DFT results

Compound, System, Functional, Remark, Result
"freestanding ZrO₂ membrane with (110) faces and 8 cation layers, derived from the polar oIII polymorph (Pca2_1)", "c-axis polarization, NH-for-O substitution on both sides of the slab (3 per side, cell area 37 Å²)", PBEsol on r2SCAN+rVV10 geometries, not checked against measurements, "surface energy σ (mean of both faces, relative to the crystal and free NH3 and H2O at 0 K) 2.83 J/m2; ΔE vs. bulk m-phase (P21/c) and free NH₃ and H₂O at 0 K 871.7 meV per cation; E(parent bulk) − E(monoclinic P21/c bulk) 52.3 meV per cation; E_sub per O replaced by NH (referenced to the clean slab, NH₃ consumed, H₂O formed, negative if favored) 1.005 eV"
free-standing (101) slab of tetragonal (P42/nmc) HfO₂ with 5 cation layers, "indexed to lattice parameters 3.6, 3.6 and 5.2 Å, peroxo groups on both faces, from 1 added O per 45 Å² cell on each", PBEsol on r2SCAN+rVV10 geometries, not checked against measurements, "surface energy σ (mean of both faces, relative to the crystal and free O2 at 0 K) 1.16 J/m2; energy above the monoclinic bulk (space group P21/c), with O₂ referenced to the free molecule at 0 K 458.8 meV per cation; E(parent bulk) − E(monoclinic P21/c bulk) 134.8 meV per cation; chemisorption energy per O from O₂ as a peroxo species on the bare film (negative when favoured) -0.225 eV; size of the vacuum-level shift from one face to the other 0.00 eV"
free-standing (101) slab of tetragonal (P42/nmc) Hf₀.₅Zr₀.₅O₂ with 5 cation layers, "indexed with a = 3.6 Å, b = 3.6 Å, c = 5.2 Å, alternating Hf/Zr layers, coverage of 1 HF per 45 Å² surface cell on each side", PBEsol on r2SCAN+rVV10 geometries, not checked against measurements, "surface energy σ (mean of both faces, relative to the crystal and free HF at 0 K) 0.43 J/m2; energy above the monoclinic bulk (space group P21/c), with HF referenced to the free molecule at 0 K 227.1 meV per cation; E(parent bulk) − E(monoclinic P21/c bulk) 106.6 meV per cation; ΔE per adsorbed HF with respect to the clean film (negative when adsorption is favored) -2.220 eV"